DFT results

Hf2CS2 (#139)
functional: r2SCAN+rVV10
density of states N(E) averaged over approximately EF ± 0.2 eV: 0.080 states/eV per atom

CdSbSnI (#59), under an applied pressure of 2 GPa
functional: r2SCAN
density of states N(E) averaged over approximately EF ± 0.2 eV: 0.338 states/eV per atom